First-principles data

HfF$_{4}$ adsorbed on an amorphous SiO$_{2}$ surface with 2.1 –OTMS and 2.1 OH per nm², coverage 0.69 × 10¹⁴ cm⁻², molecular state / r²SCAN+rVV10 (remark: distant slab atoms move, so it may depend on the cell's size; one small patch, and a learned potential made the glass; the surface is metastable, as it has a lower form) / shortest bond from adsorbate Hf to surface O: 2.32 Å / largest change in Hf-F bond length on adsorption: 0.079 Å
Hf(OEt)4 adsorbed on W(110), with half a layer of O in threefold hollows (2×1), coverage 0.59 × 10¹⁴ cm⁻², molecular state / r²SCAN+rVV10 / shortest bond from adsorbate Hf to surface O: 2.16 Å / shortest bond from adsorbate O to surface W: 2.07 Å / largest change in Hf-O bond length on adsorption: 0.279 Å / largest change in C-O bond length on adsorption: 0.047 Å / largest change in C-H bond length on adsorption: 0.010 Å